Relaxed structures from a DFT study of interstitial B at the C core of the 90° Shockley partial in SiC (F-43m)

They can include metastable forms and reference structures, such as a clean host or a free molecule. Learned potentials proposed many of the starting structures, and made any amorphous part.

The defect in the perfect supercell (BC288Si288, net moment 1 μB), relaxed in r2SCAN:
577
Lattice="16.0065 -15.0911 0 16.0065 15.0911 0 0 0 12.3218" pbc="T T T"
C 16.008 -13.199 0
Si 17.786 -12.575 0.001
C 12.453 -10.67 0.001
C 17.784 -10.689 0.001
Si 19.562 -10.066 0.001
Si 14.232 -10.049 0
C 8.891 -8.161 0.001
C 14.232 -8.166 0.001
C 19.561 -8.177 0.002
Si 21.339 -7.557 0.002
Si 10.671 -7.537 0.001
Si 16.011 -7.541 0.001
C 10.672 -5.653 0.001
C 16.012 -5.656 0.001
C 21.345 -5.662 0.002
Si 23.129 -5.051 0.005
Si 7.112 -5.027 0
Si 12.452 -5.029 0.001
Si 17.79 -5.029 0.001
C 7.112 -3.143 0
C 12.452 -3.145 0.001
C 17.79 -3.142 0.001
Si 3.553 -2.515 0
Si 8.892 -2.518 0.001
Si 14.232 -2.518 0.001
Si 19.568 -2.512 0
C 3.554 -0.631 0
C 8.892 -0.635 0.001
C 14.232 -0.634 0.001
C 19.567 -0.625 0
C 30.237 -0.619 -0.001
C 24.87 -0.512 0.045
Si 0.003 0.004 0.002
Si 5.333 -0.006 0.001
Si 10.673 -0.011 0.002
Si 16.009 -0.002 0
Si 21.343 0.012 0.002
Si 26.681 0.051 0.006
C 5.332 1.877 0.001
C 10.673 1.872 0.002
C 16.009 1.884 0
C 21.342 1.898 0.001
C 26.679 1.927 0.003
Si 7.112 2.498 0.002
Si 12.454 2.496 0.003
Si 17.786 2.516 0
Si 23.116 2.542 0.004
Si 28.462 2.541 0
C 7.109 4.379 0.002
C 12.455 4.378 0.005
C 17.785 4.403 0
C 23.117 4.423 0.001
Si 8.892 4.991 0.006
Si 14.229 5.02 0.002
Si 19.562 5.035 0
Si 24.897 5.048 0.001
C 8.892 6.87 0.008
C 14.227 6.908 0.002
C 19.561 6.921 0
Si 10.694 7.446 0.039
Si 16.005 7.543 0
Si 21.339 7.553 0
C 16.002 9.431 0
C 21.338 9.438 0
Si 17.781 10.061 0
C 17.78 11.948 0
Si 14.229 12.579 0
Si 24.872 -2.371 0.079
C 10.702 9.309 0.054
Si 15.118 -12.57 1.54
C 15.118 -10.684 1.541
C 20.452 -10.693 1.541
Si 16.897 -10.059 1.541
Si 11.561 -10.047 1.541
C 11.561 -8.164 1.541
C 16.897 -8.173 1.542
C 22.232 -8.182 1.541
Si 8.001 -7.536 1.541
Si 13.341 -7.54 1.541
Si 18.675 -7.546 1.542
C 8.002 -5.652 1.541
C 13.342 -5.656 1.541
C 18.678 -5.659 1.542
C 24.013 -5.671 1.542
Si 9.782 -5.028 1.541
Si 15.121 -5.03 1.541
Si 20.456 -5.031 1.541
Si 25.785 -5.046 1.533
C 4.442 -3.142 1.54
C 9.782 -3.144 1.541
C 15.122 -3.145 1.541
C 20.46 -3.142 1.538
C 25.789 -3.141 1.525
Si 6.222 -2.516 1.541
Si 11.562 -2.519 1.541
Si 16.9 -2.515 1.54
Si 22.235 -2.51 1.54
Si 27.564 -2.504 1.537
C 0.889 -0.627 1.541
C 6.223 -0.632 1.541
C 11.563 -0.636 1.542
C 16.899 -0.629 1.54
C 22.23 -0.618 1.544
C 27.564 -0.616 1.537
Si 2.667 0 1.541
Si 8.003 -0.008 1.542
Si 13.342 -0.009 1.542
Si 18.675 0.003 1.54
Si 29.345 0.01 1.539
C 2.667 1.886 1.541
C 8.003 1.875 1.543
C 13.343 1.874 1.543
C 18.675 1.889 1.54
C 29.345 1.896 1.539
Si 4.446 2.511 1.541
Si 9.784 2.496 1.544
Si 15.119 2.509 1.541
Si 20.451 2.523 1.541
Si 25.784 2.542 1.545
C 9.786 4.378 1.547
C 15.119 4.396 1.542
C 20.451 4.409 1.54
C 25.787 4.423 1.543
Si 6.225 5.021 1.541
Si 16.896 5.03 1.54
Si 22.227 5.046 1.542
C 16.894 6.917 1.54
C 22.228 6.929 1.54
Si 8.005 7.528 1.542
Si 13.341 7.534 1.545
Si 18.672 7.549 1.54
C 13.334 9.428 1.539
C 18.671 9.435 1.54
Si 15.113 10.06 1.54
Si 20.449 10.065 1.54
C 15.112 11.949 1.54
Si 16.892 12.578 1.54
Si 23.99 0.063 1.568
C 23.998 1.935 1.557
Si 11.57 4.992 1.555
C 11.577 6.864 1.569
Si 16.005 -15.088 3.08
C 16.006 -13.202 3.08
Si 17.785 -12.575 3.081
C 12.449 -10.682 3.08
C 17.786 -10.688 3.081
Si 14.228 -10.056 3.081
Si 19.565 -10.062 3.081
C 8.89 -8.162 3.081
C 14.229 -8.171 3.081
C 19.566 -8.175 3.082
Si 10.671 -7.538 3.081
Si 16.009 -7.544 3.082
Si 21.345 -7.549 3.082
C 10.671 -5.655 3.081
C 16.01 -5.659 3.081
C 21.346 -5.661 3.081
Si 7.112 -5.026 3.081
Si 12.452 -5.03 3.081
Si 17.789 -5.03 3.082
Si 23.125 -5.033 3.083
C 7.112 -3.142 3.081
C 12.452 -3.146 3.081
C 17.79 -3.144 3.08
C 23.123 -3.143 3.079
C 28.452 -3.14 3.078
Si 3.554 -2.513 3.08
Si 8.892 -2.517 3.081
Si 14.232 -2.52 3.081
Si 19.568 -2.513 3.08
Si 24.898 -2.511 3.08
C 3.555 -0.628 3.081
C 8.893 -0.633 3.082
C 14.232 -0.636 3.08
C 19.562 -0.626 3.081
C 24.895 -0.617 3.081
C 30.232 -0.624 3.079
Si 5.335 -0.001 3.081
Si 10.674 -0.01 3.083
Si 16.009 -0.003 3.08
Si 21.337 0.007 3.082
Si 26.674 0.012 3.08
C 5.335 1.884 3.081
C 10.675 1.874 3.084
C 16.009 1.883 3.08
C 21.339 1.896 3.082
C 26.675 1.898 3.08
Si 7.115 2.509 3.082
Si 12.456 2.497 3.085
Si 17.785 2.516 3.08
Si 23.111 2.544 3.089
Si 28.455 2.523 3.08
C 7.116 4.395 3.082
C 12.459 4.378 3.09
C 17.785 4.403 3.08
C 23.113 4.425 3.085
Si 8.896 5.019 3.083
Si 14.232 5.022 3.083
Si 19.561 5.037 3.08
Si 24.895 5.046 3.082
C 8.896 6.907 3.083
C 14.231 6.911 3.083
C 19.561 6.923 3.08
Si 10.675 7.533 3.085
Si 16.007 7.545 3.081
Si 21.338 7.556 3.08
C 10.671 9.427 3.078
C 16.003 9.433 3.08
C 21.338 9.44 3.08
Si 12.447 10.061 3.079
Si 17.782 10.063 3.08
C 17.781 11.949 3.08
Si 14.224 12.58 3.08
Si 15.116 -12.572 4.621
C 15.118 -10.686 4.621
C 20.454 -10.691 4.622
Si 11.559 -10.053 4.621
Si 16.897 -10.059 4.621
C 11.56 -8.168 4.621
C 16.898 -8.173 4.622
C 22.235 -8.178 4.622
Si 8 -7.535 4.62
Si 13.34 -7.543 4.621
Si 18.677 -7.546 4.622
C 8.001 -5.652 4.621
C 13.341 -5.658 4.621
C 18.679 -5.659 4.622
C 24.013 -5.662 4.624
Si 9.781 -5.027 4.621
Si 15.12 -5.031 4.621
Si 20.457 -5.03 4.623
Si 25.791 -5.033 4.622
C 4.443 -3.14 4.621
C 9.782 -3.144 4.621
C 15.121 -3.147 4.621
C 20.456 -3.143 4.62
C 25.789 -3.142 4.615
Si 6.223 -2.514 4.621
Si 11.562 -2.52 4.621
Si 16.899 -2.516 4.621
Si 22.233 -2.511 4.62
Si 27.566 -2.51 4.621
C 0.887 -0.626 4.62
C 6.224 -0.629 4.621
C 11.564 -0.637 4.621
C 16.897 -0.63 4.621
C 22.23 -0.623 4.619
C 27.564 -0.622 4.62
Si 2.666 0.001 4.621
Si 8.004 -0.004 4.621
Si 13.344 -0.012 4.621
Si 18.673 0.002 4.62
Si 24.005 0.013 4.62
Si 29.343 0.006 4.62
C 2.667 1.887 4.621
C 8.005 1.881 4.622
C 13.346 1.869 4.621
C 18.673 1.889 4.62
C 24.005 1.902 4.619
C 29.344 1.893 4.62
Si 4.446 2.514 4.621
Si 9.785 2.505 4.622
Si 15.121 2.509 4.621
Si 20.448 2.524 4.62
Si 25.784 2.528 4.62
C 9.786 4.392 4.622
C 15.122 4.396 4.621
C 20.449 4.411 4.62
C 25.785 4.413 4.62
Si 6.227 5.027 4.622
Si 11.565 5.017 4.622
Si 16.897 5.03 4.62
Si 22.224 5.051 4.62
C 11.564 6.907 4.621
C 16.897 6.917 4.62
C 22.226 6.933 4.62
Si 8.006 7.541 4.624
Si 13.34 7.543 4.621
Si 18.673 7.549 4.62
C 13.336 9.432 4.621
C 18.671 9.435 4.62
Si 15.114 10.062 4.621
Si 20.449 10.066 4.62
C 15.114 11.95 4.62
Si 16.892 12.579 4.62
Si 24.901 -2.503 6.15
Si 16.005 -15.088 6.16
C 16.006 -13.201 6.161
Si 17.785 -12.574 6.161
C 12.449 -10.681 6.16
C 17.786 -10.688 6.161
Si 14.228 -10.056 6.161
Si 19.565 -10.061 6.162
C 8.89 -8.162 6.159
C 14.229 -8.171 6.161
C 19.567 -8.175 6.162
Si 10.671 -7.538 6.16
Si 16.009 -7.544 6.161
Si 21.346 -7.547 6.163
C 10.672 -5.655 6.161
C 16.01 -5.659 6.162
C 21.348 -5.66 6.164
Si 7.111 -5.026 6.161
Si 12.452 -5.03 6.161
Si 17.789 -5.03 6.162
Si 23.126 -5.031 6.167
C 7.112 -3.142 6.161
C 12.453 -3.146 6.161
C 17.788 -3.144 6.161
C 23.124 -3.14 6.163
C 28.454 -3.14 6.164
Si 3.553 -2.513 6.161
Si 8.892 -2.517 6.161
Si 14.232 -2.52 6.162
Si 19.564 -2.514 6.16
C 3.555 -0.628 6.161
C 8.893 -0.634 6.161
C 14.232 -0.636 6.162
C 19.563 -0.626 6.159
C 24.894 -0.613 6.156
C 30.232 -0.624 6.161
Si 5.335 -0.001 6.161
Si 10.673 -0.01 6.16
Si 16.009 -0.003 6.162
Si 21.338 0.01 6.156
Si 26.674 0.012 6.16
C 5.335 1.884 6.161
C 10.675 1.874 6.16
C 16.009 1.883 6.161
C 21.338 1.897 6.157
C 26.674 1.899 6.16
Si 7.115 2.509 6.161
Si 12.456 2.496 6.157
Si 17.785 2.516 6.161
Si 23.111 2.543 6.151
Si 28.455 2.524 6.16
C 7.116 4.396 6.162
C 12.46 4.375 6.151
C 17.785 4.403 6.161
C 23.114 4.425 6.155
Si 8.896 5.02 6.162
Si 14.232 5.022 6.159
Si 19.561 5.036 6.161
Si 24.895 5.046 6.158
C 8.896 6.909 6.163
C 14.232 6.911 6.158
C 19.561 6.922 6.161
Si 10.675 7.534 6.159
Si 16.007 7.545 6.16
Si 21.338 7.556 6.161
C 10.671 9.43 6.166
C 16.004 9.433 6.16
C 21.338 9.44 6.161
Si 12.447 10.062 6.163
Si 17.782 10.063 6.161
C 17.78 11.949 6.161
Si 14.225 12.58 6.161
Si 15.118 -12.569 7.701
C 15.118 -10.684 7.701
C 20.453 -10.693 7.702
Si 16.897 -10.058 7.701
Si 11.56 -10.047 7.699
C 11.561 -8.164 7.7
C 16.898 -8.172 7.701
C 22.234 -8.181 7.704
Si 8.001 -7.536 7.7
Si 13.341 -7.54 7.701
Si 18.676 -7.545 7.702
C 8.002 -5.652 7.701
C 13.342 -5.656 7.701
C 18.679 -5.659 7.702
C 24.017 -5.665 7.711
Si 9.782 -5.028 7.701
Si 15.121 -5.03 7.702
Si 20.458 -5.031 7.704
Si 25.789 -5.039 7.72
C 4.442 -3.142 7.701
C 9.782 -3.144 7.701
C 15.122 -3.146 7.702
C 20.453 -3.143 7.699
C 25.795 -3.126 7.696
Si 6.222 -2.516 7.701
Si 11.562 -2.519 7.701
Si 16.9 -2.515 7.702
Si 22.223 -2.504 7.697
Si 27.565 -2.497 7.699
C 0.889 -0.627 7.7
C 6.223 -0.632 7.701
C 11.563 -0.636 7.701
C 16.899 -0.63 7.702
C 22.229 -0.614 7.694
C 27.566 -0.611 7.702
Si 2.667 0.001 7.7
Si 8.003 -0.008 7.701
Si 13.342 -0.009 7.701
Si 18.676 0.002 7.701
Si 29.346 0.012 7.702
Si 23.99 0.062 7.669
C 2.667 1.887 7.701
C 8.003 1.875 7.7
C 13.343 1.874 7.7
C 18.675 1.889 7.701
C 23.998 1.934 7.684
C 29.346 1.897 7.701
Si 4.446 2.512 7.702
Si 9.783 2.496 7.699
Si 15.119 2.509 7.701
Si 20.451 2.523 7.699
Si 25.784 2.542 7.695
C 9.785 4.378 7.697
C 15.119 4.396 7.701
C 20.451 4.409 7.7
C 25.787 4.423 7.697
Si 6.225 5.022 7.703
Si 11.571 4.987 7.686
Si 16.896 5.03 7.701
Si 22.227 5.045 7.698
C 11.58 6.856 7.67
C 16.894 6.917 7.701
C 22.228 6.929 7.7
Si 8.007 7.532 7.705
Si 13.341 7.533 7.697
Si 18.672 7.549 7.701
C 13.338 9.429 7.7
C 18.671 9.435 7.701
Si 15.114 10.06 7.7
Si 20.449 10.065 7.701
C 15.111 11.949 7.703
Si 16.892 12.578 7.702
C 16.008 -13.199 9.241
Si 17.786 -12.575 9.241
C 12.452 -10.67 9.24
C 17.785 -10.688 9.241
Si 19.562 -10.065 9.242
Si 14.232 -10.049 9.241
C 8.891 -8.161 9.24
C 14.232 -8.166 9.241
C 19.562 -8.177 9.241
Si 21.34 -7.555 9.243
Si 10.671 -7.537 9.241
Si 16.011 -7.541 9.242
C 10.672 -5.653 9.241
C 16.012 -5.656 9.242
C 21.35 -5.66 9.245
Si 7.112 -5.027 9.241
Si 12.452 -5.029 9.242
Si 17.79 -5.029 9.243
C 7.112 -3.143 9.241
C 12.452 -3.145 9.242
C 17.791 -3.142 9.242
C 23.116 -3.126 9.245
Si 3.553 -2.515 9.241
Si 8.892 -2.518 9.241
Si 14.232 -2.518 9.242
Si 19.569 -2.512 9.242
Si 24.85 -2.387 9.155
C 3.554 -0.631 9.241
C 8.892 -0.635 9.241
C 14.232 -0.634 9.242
C 19.567 -0.625 9.241
C 30.238 -0.619 9.241
C 24.873 -0.518 9.197
Si 0.003 0.004 9.239
Si 5.333 -0.006 9.241
Si 10.673 -0.011 9.241
Si 16.009 -0.002 9.242
Si 21.344 0.01 9.239
Si 26.683 0.052 9.233
C 5.332 1.877 9.242
C 10.673 1.872 9.241
C 16.009 1.884 9.242
C 21.343 1.898 9.239
C 26.678 1.927 9.237
Si 7.112 2.498 9.241
Si 12.454 2.496 9.241
Si 17.786 2.516 9.241
Si 23.117 2.542 9.236
Si 28.462 2.54 9.24
C 7.109 4.379 9.242
C 12.454 4.378 9.238
C 17.785 4.403 9.241
C 23.117 4.423 9.239
Si 8.891 4.992 9.238
Si 14.229 5.02 9.241
Si 19.562 5.035 9.241
Si 24.897 5.048 9.239
C 8.892 6.87 9.24
C 14.227 6.908 9.24
C 19.561 6.921 9.241
Si 10.7 7.435 9.201
Si 16.005 7.543 9.241
Si 21.339 7.553 9.241
C 10.724 9.28 9.178
C 16.002 9.431 9.242
C 21.338 9.438 9.241
Si 12.448 10.039 9.248
Si 17.781 10.061 9.241
C 17.78 11.947 9.241
Si 14.224 12.58 9.243
Si 23.139 -5.039 9.251
C 28.432 -3.139 9.256
B 25.618 -3.815 10.485
Si 15.13 -12.552 10.782
C 15.126 -10.672 10.782
C 20.439 -10.711 10.783
Si 16.901 -10.052 10.782
Si 11.562 -10.044 10.781
C 11.562 -8.162 10.782
C 16.9 -8.168 10.782
C 22.195 -8.234 10.783
Si 8.001 -7.536 10.781
Si 13.342 -7.538 10.782
Si 18.677 -7.543 10.782
C 23.929 -5.81 10.796
C 8.002 -5.653 10.782
C 13.342 -5.655 10.782
C 18.68 -5.657 10.783
Si 25.787 -5.564 10.78
Si 9.782 -5.028 10.782
Si 15.122 -5.029 10.782
Si 20.459 -5.028 10.783
C 4.442 -3.143 10.782
C 9.782 -3.144 10.782
C 15.122 -3.144 10.782
C 20.46 -3.14 10.784
Si 6.222 -2.517 10.782
Si 11.562 -2.519 10.782
Si 16.9 -2.515 10.782
Si 22.233 -2.497 10.78
C 25.812 -2.497 10.821
Si 27.649 -2.372 10.797
C 0.886 -0.629 10.782
C 6.222 -0.633 10.782
C 11.562 -0.636 10.782
C 16.899 -0.629 10.782
C 22.234 -0.612 10.782
C 27.621 -0.512 10.779
Si 2.664 -0.003 10.782
Si 8.002 -0.01 10.782
Si 13.342 -0.009 10.782
Si 18.677 0.003 10.781
Si 24 0.052 10.782
Si 29.38 0.061 10.78
C 2.662 1.88 10.782
C 8.002 1.873 10.783
C 13.342 1.874 10.782
C 18.676 1.889 10.781
C 24.005 1.928 10.78
C 29.366 1.933 10.781
Si 4.439 2.501 10.782
Si 9.783 2.493 10.783
Si 15.119 2.509 10.782
Si 20.453 2.523 10.781
Si 25.787 2.546 10.78
C 9.783 4.374 10.783
C 15.118 4.396 10.782
C 20.452 4.409 10.781
C 25.788 4.426 10.781
Si 6.207 4.99 10.783
Si 11.566 4.991 10.784
Si 16.895 5.029 10.781
Si 22.228 5.045 10.781
C 11.567 6.869 10.784
C 16.893 6.916 10.782
C 22.228 6.929 10.781
Si 7.955 7.436 10.787
Si 13.338 7.528 10.782
Si 18.671 7.548 10.781
C 13.336 9.42 10.783
C 18.67 9.434 10.781
Si 15.113 10.058 10.782
Si 20.449 10.064 10.781
C 15.111 11.947 10.781
Si 16.892 12.577 10.781
C 23.147 -3.139 12.31
C 28.442 -3.142 12.315
Si 12.443 10.045 12.314
